Simulation summary

TiCo2P2 (P-3m1) by r²SCAN => cell volume per atom 12.8 Å³ per atom
KGaSe2 (C2/c) by PET-OMAD-S (machine-learned potential) => G_Hill 7.69 GPa, Young's modulus (Voigt–Reuss–Hill average) 19.81 GPa, Poisson's ratio (Hill) 0.288, polycrystalline longitudinal sound velocity 2.603 km/s, transverse elastic wave velocity in the polycrystal 1.420 km/s, ΘD (elastic) 153.4 K
NaK2Cl3 (I4/mmm) by HSE06 => calculated minimum vertical band gap 6.208 eV
CaSeO4 (calcium selenate) (Pmn21) by HSE06 => calculated VBM–CBM gap 5.88 eV
ScAl (P21/m) by GGA-PBEsol => density of electronic states g(E) within roughly 0.4 eV on either side of the Fermi level 0.979 states/eV per atom, maximum zone-centre phonon frequency ω_max of the modelled cell 350.4 1/cm
CdSiF6 (R-3), ε_biax = -2% in the (10-10) plane by GGA-PBEsol => calculated VBM–CBM gap 5.03 eV
Rh3Zn2Sb (P-3m1) by HSE06 => density of electronic states g(E) within roughly 0.2 eV on either side of the Fermi level 0.327 states/eV per atom
Fe2Ga2Ge (P-3m1) by TM (remark: not the ground state) => density of electronic states g(E) within roughly 0.2 eV on either side of the Fermi level 0.827 states/eV per atom, spin polarisation near the Fermi level -69.52 %, largest local magnetic moment (spin contribution) 1.657 Bohr magnetons
CaV2O4 (Fd-3m) by r²SCAN => magnetization M 0.57 μB/atom
WRu5 (P-62m) by r²SCAN => phonon-limited basal-plane resistivity at 300 K 15.34 μΩ cm, phonon contribution to the c-axis resistivity at 300 K 18.12 μΩ cm, λ 0.456, electron mean free path (EMFP) at 300 K 5.971 nm
SnGe5C2 (Cmm2) by LDA => density of electronic states g(E) within roughly 0.2 eV on either side of the Fermi level 0.119 states/eV per atom
Co2NiSn2 (R3m) by GGA-PBEsol => cell volume per atom 14.1 Å³ per atom